BEEF-vdW on rescaled rev-vdW-DF2 geometries predicts that Nb in place of one Rh atom in the top plane of the Rh(110) surface (remark: the same calculation in rev-vdW-DF2 missed its lab check on pure metals) has a substitution energy of Nb for Rh relative to bulk Nb and bulk Rh of -1.49 eV and an energy of segregation from the corresponding site 5.2 Å deep to this site (negative if favorable) of 0.41 eV.
rev-vdW-DF2//r²SCAN+rVV10 predicts that initially clean Si(100)-p(2×2) with buckled dimers after adsorption of 13.5 S atoms per nm² (1.18 nm² cell) (remark: a rebuilt layer, which a real surface needn't reach; r2SCAN+rVV10 missed its lab check on level shifts) has a change in the vacuum level from the unmodified surface, with potentials aligned deep in the slab of 0.32 eV.
hybrid DFT (HSE06) predicts that tetragonal P42/nmc Hf₀.₅Zr₀.₅O₂ with Tb substituting 6.25% of the cation sites and charge-compensating vacancies on 1.56% of the O sites (stress-free, one quasi-random Hf15Zr15Tb2O63 cell) (remark: not checked against measurements) has a shortest pseudocubic lattice parameter of 5.087 angstrom, a b_pc (a_pc ≤ b_pc ≤ c_pc) of 5.096 angstrom and a longest pseudocubic lattice constant of 5.177 angstrom.
rev-vdW-DF2 predicts that the reaction Al(CH₃O)I* → AlI* + CH₃O* on Al-terminated D0₂₃-ZrAl₃(110) has a r(Al···O) of the scissile bond in the transition structure of 2.04 angstrom, a ν_imag of the transition state (magnitude, slab frozen) of 49 cm⁻¹, a net QTAIM charge on the adsorbate in the transition state of -0.96 e and a ΔE_ZPE‡ for the forward reaction of -0.02 eV.
PBEsol on HSE06 geometries predicts that As on Ge's site next to N on O's site in rutile GeO2 (space group P42/mnm) (charge +1, spin 1/2, about Cs symmetry, nucleus: O with 3 Ge at 1.87 to 1.92 Å, 2.68 Å from the atom with the most spin, mean of 2 alike) has an isotropic hyperfine interaction with the oxygen-17 nucleus of -1.07 MHz, an anisotropic part b of the ¹⁷O hyperfine interaction (A∥ = a_iso + 2b) of -4.23 MHz, a ¹⁷O NQCC of 7.34 MHz and a Voronoi spin population of the atom of 0.022 electrons.
hybrid DFT (HSE06) gives a pair made of an Al-for-Si substitution and a Si-on-C antisite (Al(Si)–Si(C)) in 4H-CSi (space group P6₃mc, #186) (4H polytype, charge 0, spin 1/2, on the quasi-cubic site of C and the quasi-cubic site of Si, about C3v symmetry, nucleus: Si with 4 C at 1.87 to 1.92 Å, 4.73 Å from the atom with the most spin, mean of 3 alike) (remark: the isotropic part lacks core polarization) a weakest principal silicon-29 hyperfine coupling of -8.35 MHz, an intermediate-magnitude principal value of the ²⁹Si hyperfine tensor of -8.54 MHz and a largest-magnitude principal value of the ²⁹Si hyperfine tensor of -15.8 MHz.
HSE06 on r²SCAN geometries gives an In atom (bonded to 6 O; 3.75 Å from the defect) at an O vacancy holding one H (charge +1; as H on metal; the missing O was bonded to 4 In; nearest metals In at 2.0 Å, In at 2.2 Å, In at 2.4 Å, In at 2.6 Å and In at 3.3 Å) in non-crystalline In-Ga oxide of metal composition In:Ga = 3:1 (remark: such values missed their lab check, which had only other elements; a learned potential made the glass) a ¹¹⁵In nuclear quadrupole coupling constant (C_Q) of 189 MHz.
transition-state theory on HSE06-D3(BJ)//r²SCAN+rVV10 predicts that the ligand transfer F* + HCOOH → HCOO* + HF, which hands HCOO to a top Al atom (originally bonded to 2 O and 2 F) on fluorinated α-Al2O3(0001), with 10.2 F per nm² (1.37 nm² cell) (remark: r2SCAN+rVV10 missed its lab check on barriers; a lower path may exist; the starting site has a lower form) has a log10 k (k in s⁻¹) at 150 °C, starting from the adsorbed state of -1.1, a log10 k (k in s⁻¹) at 250 °C, starting from the adsorbed state of 1.7 and a log10 k (k in s⁻¹) at 350 °C, starting from the adsorbed state of 3.5.
BEEF-vdW on rev-vdW-DF2 geometries gives an ordered monolayer of the amine C18H39N (R-NH2 → RNH2*, R = octadecyl) on bare Ir(111) (remark: this kind of calculation missed its lab check) a most favourable monolayer density in terms of energy per molecule (of 3.93, 4.49 and 5.24) of 3.93 molecules/nm².
transition-state theory with Eckart tunneling on ωB97M-V//ωB97X-D3(BJ) (ωB97X-V for some structures) predicts that the gas-phase proton-transfer reaction WHCl₄ + H₂ → WH₂Cl₃ + HCl (remark: this method missed its lab check on rates; strong spin-orbit coupling is left out) has a common logarithm of the high-pressure limiting rate coefficient in cm³ molecule⁻¹ s⁻¹ at 100 °C of -24.9, a common logarithm of the high-pressure limiting rate coefficient in cm³ molecule⁻¹ s⁻¹ at 200 °C of -22.1, a common logarithm of the high-pressure limiting rate coefficient in cm³ molecule⁻¹ s⁻¹ at 300 °C of -20.4 and a common logarithm of the high-pressure limiting rate coefficient in cm³ molecule⁻¹ s⁻¹ at 400 °C of -19.1.
rev-vdW-DF2 gives the SiClCH₃* fragmentation step giving CH₃* + SiCl* on a Ti₅Si₃(0001) slab with an Si/Ti mixed termination (remark: this method missed its lab check; the program warned about an electronic state) an activation energy from the adsorbed reactant of 1.34 eV.
hybrid DFT (HSE06) predicts that Ta on Mg's site in MgAl2O4 spinel (space group Fd-3m) (with the pure elements as reservoirs) (remark: a hybrid suits this metal reservoir poorly; not checked against measurements) has a formation energy with the Fermi level at midgap of 3.41 eV, an energetically most favorable charge state, Fermi level halfway between VBM and CBM of 3 e, a ΔE_f(q = +3) with the Fermi energy at the VBM of -7.36 eV, a ΔE_f(q = +2) with the Fermi energy at the VBM of -3.57 eV, a ΔE_f(q = +1) with the Fermi energy at the VBM of 0.97 eV and a ΔE_f(q = 0) with the Fermi energy at the VBM of 7.02 eV.